DFT results

Task: estimate the ωB97M-V//r2SCAN+rVV10 result for the reaction Ga* + 3 F* + N2H4(g) → Ga vacancy + GaF3(N2H4)(g) at a top Ga atom (originally bonded to 5 F) on five-coordinate site of GaF3(01-12) (2.01 nm² cell) (remark: not checked against measurements).
Answer: overall reaction energy per atom removed 2.84 eV

Task: estimate the r2SCAN+rVV10 result for the reaction Al* + 3 F* + en(g) → AlF3(en)(g) (en = ethylenediamine) at the added Al atom (originally bonded to 5 F) on α-AlF3(01-12) with one added AlF3 unit (1.92 nm² cell) (remark: not checked against measurements).
Answer: overall reaction energy per atom removed 1.32 eV

Task: estimate the r2SCAN+rVV10 result for the reaction La* + 3 Cl* + 2 PEt3(g) → La vacancy + LaCl3(PEt3)2(g) at a top La atom (originally bonded to 8 Cl) on LaCl3(10-10) (1.96 nm² cell) (remark: not checked against measurements).
Answer: overall reaction energy per atom removed 2.57 eV

Q: What does RPBE//r2SCAN+rVV10 give for the reaction Zr* + 4 F* + 2 SiCl4(g) → Zr vacancy + ZrF2Cl2(g) + 2 SiFCl3(g) at a top Zr atom (originally bonded to 6 F; already out on the surface, 6.4 Å from its lattice site) on fluorine-terminated m-ZrO2(-111) with a F surface density of 18.0 nm⁻² (in a rebuilt form of the surface, 1.33 nm² cell) (remark: r2SCAN+rVV10 missed its lab check on which materials etch; the surface has many rebuilt forms, and lower ones may exist; the surface is metastable, as it has a lower form)?
A: The overall reaction energy per atom removed is 0.45 eV.

Q: What does ωB97M-V//r2SCAN+rVV10 give for the reaction Zr* + 4 F* + Hdmae(g) → ZrF3(dmae)(g) + HF(g) (dmae = 2-dimethylaminoethoxide) at the added Zr atom (originally bonded to 6 F) on β-ZrF4(100) + 1 ZrF4 unit (1.54 nm² cell) (remark: r2SCAN+rVV10 missed its lab check on which materials etch)?
A: The overall reaction energy per atom removed is 1.73 eV.

Task: estimate the r2SCAN+rVV10 result for the reaction Ca* + 2 F* + Zn(C2H5)2(g) → Ca vacancy + CaF(C2H5)(g) + ZnF(C2H5)(g) at a top Ca atom (originally bonded to 7 F) on CaF2(111) (1.52 nm² cell) (remark: this method missed its lab check on which materials etch).
Answer: overall reaction energy per atom removed 8.14 eV

Task: estimate the RPBE//r2SCAN+rVV10 result for the reaction Al* + 3 F* + NH3(g) → Al vacancy + AlF2(NH2)(g) + HF(g) at a top Al atom (originally bonded to 3 F and 3 O) on (0001) surface of fluorinated α-Al2O3, 10.2 F atoms/nm² (in a rebuilt form of the surface, 1.37 nm² cell) (remark: r2SCAN+rVV10 missed its lab check on which materials etch; the surface has many rebuilt forms, and lower ones may exist).
Answer: overall reaction energy per atom removed 3.63 eV

Task: estimate the RPBE//r2SCAN+rVV10 result for the reaction Sc* + 3 F* + Hacnac(g) → Sc vacancy + ScF2(acnac)(g) + HF(g) (acnac = 4-iminopent-2-en-2-olate) at a top Sc atom (originally bonded to 5 F) on ScF3(100) at its fivefold site (1.62 nm² cell) (remark: r2SCAN+rVV10 missed its lab check on which materials etch; includes a rearrangement of the surface; the vacancy's form may be peculiar to r2SCAN+rVV10).
Answer: overall reaction energy per atom removed 4.27 eV

Q: What does HSE06-D3(BJ)//r2SCAN+rVV10 give for the etch reaction SnF4(s) + NMe3(g) → SnF4(NMe3)(g) of bulk SnF4 (I4/mmm) (remark: only r2SCAN+rVV10 has a lab check's verdict)?
A: The overall reaction energy per atom removed is 0.29 eV.

Q: What does HSE06-D3(BJ)//r2SCAN+rVV10 give for the reaction Zr* + 4 F* + 2 SiBr4(g) → ZrF2Br2(g) + 2 SiFBr3(g) at the added Zr atom (originally bonded to 6 F) on β-ZrF4(100) with one added ZrF4 unit (1.54 nm² cell) (remark: r2SCAN+rVV10 missed its lab check on which materials etch)?
A: The overall reaction energy per atom removed is 1.06 eV.

Task: estimate the rev-vdW-DF2//r2SCAN+rVV10 result for the reaction Y* + 3 F* + 3 H2(g) → Y vacancy + YH3(g) + 3 HF(g) at a top Y atom (originally bonded to 3 O and 3 F) on surface-fluorinated bixbyite Y2O3(111) (F coverage: 3.1 atoms/nm²) (1.94 nm² cell) (remark: r2SCAN+rVV10 missed its lab check on which materials etch).
Answer: overall reaction energy per atom removed 15.26 eV

Task: estimate the HSE06-D3(BJ)//r2SCAN+rVV10 result for the reaction In* + 3 F* + PEt3(g) → In vacancy + InF3(PEt3)(g) at a top In atom (originally bonded to 3 O and 3 F) on surface-fluorinated bixbyite In2O3(111) (F coverage: 3.4 atoms/nm²) (1.78 nm² cell) (remark: not checked against measurements).
Answer: overall reaction energy per atom removed 4.25 eV